hcp Mg (P63/mmc), started as hcp by GGA-PBEsol -> calculated VBM–CBM gap 0.00 eV; vs expt.: band gap 0 eV (hex, a metal, no gap)
trigonal B2 N1 Sb1 (P3m1, trigonal), at the lattice parameters of B2NAs by HSE -> calculated VBM–CBM gap 0.00 eV
orthorhombic As3 Ga1 Sb2 (Imm2, orthorhombic), at the lattice parameters of In2GaAs3 by vdW-DF2 -> calculated VBM–CBM gap 0.00 eV
Mo2SSe3 (Pmn21), -1.6% biaxial strain in the (001) plane by optB88-vdW -> calculated VBM–CBM gap 0.90 eV